DFT results

gaseous ZrCl(OH), name: chloro(hydroxo)zirconium by binary-encounter-Bethe (BEB) theory on Hartree-Fock orbitals with an ωB97M-V threshold (remark: not checked against measurements; its ionization threshold is unsure; Hartree-Fock's electronic state may differ from DFT's; a ground state's spin is unsure) => peak total electron-impact ionization cross section 9.97 Å², electron energy at the peak of the ionization cross section 68 eV
gaseous YH2, name: yttrium dihydride by binary-encounter-Bethe (BEB) theory on Hartree-Fock orbitals with an ωB97M-V threshold (remark: not checked against measurements; Hartree-Fock's electronic state may differ from DFT's) => peak total electron-impact ionization cross section 6.99 Å², electron energy at the peak of the ionization cross section 47 eV
gaseous RhH(chd), name: (1,3-cyclohexadiene)hydridorhodium by binary-encounter-Bethe (BEB) theory on Hartree-Fock orbitals with an ωB97M-V threshold (remark: not checked against measurements; Hartree-Fock's electronic state may differ from DFT's) => peak total electron-impact ionization cross section 20.4 Å², electron energy at the peak of the ionization cross section 74 eV
gaseous Ir(C2H4), name: (ethylene)iridium by binary-encounter-Bethe (BEB) theory on Hartree-Fock orbitals with an ωB97M-V threshold (remark: not checked against measurements; Hartree-Fock's electronic state may differ from DFT's) => peak total electron-impact ionization cross section 12.0 Å², electron energy at the peak of the ionization cross section 70 eV
gaseous AlCl2(dmae), name: dichloro(2-dimethylaminoethoxo)aluminium by binary-encounter-Bethe (BEB) theory on Hartree-Fock orbitals with an ωB97M-V threshold (remark: not checked against measurements) => peak total electron-impact ionization cross section 21.4 Å², electron energy at the peak of the ionization cross section 78 eV
gaseous IrI4, name: iridium tetraiodide by binary-encounter-Bethe (BEB) theory on Hartree-Fock orbitals with an ωB97M-V threshold (remark: not checked against measurements; its ionization threshold is unsure; Hartree-Fock's electronic state may differ from DFT's) => peak total electron-impact ionization cross section 24.5 Å², electron energy at the peak of the ionization cross section 58 eV
gaseous Mg(OEt)2, name: diethoxomagnesium by binary-encounter-Bethe (BEB) theory on Hartree-Fock orbitals with an ωB97M-V threshold (remark: not checked against measurements) => peak total electron-impact ionization cross section 16.9 Å², electron energy at the peak of the ionization cross section 78 eV
gaseous Ti(SiMe3)Cl3, name: trichloro(trimethylsilyl)titanium by binary-encounter-Bethe (BEB) theory on Hartree-Fock orbitals with an ωB97M-V threshold (remark: not checked against measurements; Hartree-Fock's electronic state may differ from DFT's) => peak total electron-impact ionization cross section 23.6 Å², electron energy at the peak of the ionization cross section 72 eV